{"compound": "Si", "system": "Y_Si center, charge 0, spin 1/2, about C1 symmetry, nucleus: Si with 4 Si at 2.36 to 2.37 Å, 3.07 Å from the atom with the most spin, mean of 2 alike", "method": "HSE", "remark": "sensitive to the k-mesh; the isotropic part lacks core polarization", "weakest principal silicon-29 hyperfine coupling [MHz]": -29.7, "²⁹Si A-tensor principal component of second-largest magnitude [MHz]": -31.7, "²⁹Si A-tensor eigenvalue of greatest magnitude [MHz]": -35.7}